crystal	system	method	remark	result
atom of fluorine adsorbed on the AlN(101̄0) slab with a single OH bound to each uppermost Al and a single H bound to each uppermost N	adsorbate surface density 1.08 × 10¹⁸ m⁻²	HSE06-D3//r²SCAN+rVV10	not checked against measurements; the surface is metastable, as it has a lower form; a bond of the surface opens	ΔE_ads (negative means binding) -1.75 eV; E(adsorbate/surface) − E(surface) − ½E(F₂) -0.98 eV
AlMe2Cl adsorbed on fluorinated bixbyite Y2O3(111), with 3.1 bridging F per nm²	molecularly adsorbed at 0.52 per nm²	RPA+rSE@PBEsol//r²SCAN+rVV10	not checked against measurements; counts from the monomer, though the vapour can be largely dimers	ΔE_ads (negative means binding) -2.89 eV
Ru(EtCp)2 adsorbed on bare Ir(111)	molecularly adsorbed at 0.98 per nm²	r²SCAN+rVV10	this method missed its lab check; partly dissociated, with a bond stretched by over 18%; at best metastable, as a reacted form is lower in r2SCAN+rVV10	ΔE_ads (negative means binding) -1.41 eV
N₂O adsorbed at the bare (100) facet of TiN	molecularly adsorbed at 0.86 per nm²	r²SCAN+rVV10	this method missed its lab check; at best metastable, as a reacted form is lower in r2SCAN+rVV10	ΔE_ads (negative means binding) -1.26 eV
Hf(NEtMe)4 adsorbed on α-cristobalite SiO2(101) with 2.4 OSiMe3 and 2.4 OH per nm²	molecularly adsorbed at 0.61 per nm²	RPBE-D3//r²SCAN+rVV10	not checked against measurements; one of several forms of this termination	ΔE_ads (negative means binding) -0.71 eV
ZnEt2 adsorbed on Si0.5Ge0.5(100)-(2×1), with one H on each dimer atom	coverage 0.82 per nm², intact	r²SCAN+rVV10	not checked against measurements; one random arrangement of the alloy; at best metastable, as a reacted form is lower in r2SCAN+rVV10	ΔE_ads (negative means binding) -0.55 eV
H₂ on the CH₃-modified CuAl₂(001) slab (θ phase, aluminum termination, initial CH₃ surface density 8.2 per nm²)	simulation cell of 1.46 nm² in the surface plane	optB88-vdW//rev-vdW-DF2	the same calculation in rev-vdW-DF2 missed its lab check on clean surfaces	binding energy to the surface (negative if bound) -0.08 eV; adsorption energy relative to that on the clean surface (positive = destabilized) -0.01 eV
CH₃CH₂I/Rh(111)	-	optB88-vdW//rev-vdW-DF2	the same calculation in rev-vdW-DF2 missed its lab check	binding energy to the surface (negative if bound) -1.32 eV; E_f [CH₄(g)/HI(g)/H₂(g) reference] -0.12 eV
C₂H₄ on Si(111) whose top Si atoms each carry one H	molecularly adsorbed at 0.87 per nm²	r²SCAN+rVV10	not checked against measurements; at best metastable, as a reacted form is lower in r2SCAN+rVV10	ΔE_ads (negative means binding) -0.13 eV
SiCl₃CH₂CHCH₂ on the Si-terminated IrSi(011) surface (axes b < a < c)	-	rev-vdW-DF2	this method missed its lab check	binding energy to the surface (negative if bound) -1.31 eV; formation energy ΔE_f with respect to gaseous CH₄, SiH₄, HCl and H₂ -0.88 eV
SiClF₃–NiSi(010) adsorption system (nickel/silicon surface termination, Miller indices in the b < a < c setting)	-	rev-vdW-DF2	this method missed its lab check	binding energy to the surface (negative if bound) -0.26 eV; formation energy ΔE_f with respect to gaseous HF, SiH₄, HCl and H₂ -4.89 eV
Hf(OiPr)4 adsorbed on bare Co(0001)	molecularly adsorbed at 0.68 per nm²	vdW-DF2	the same calculation in r2SCAN+rVV10 missed its lab check; counts from the monomer, though the vapour can be largely dimers	ΔE_ads (negative means binding) -1.19 eV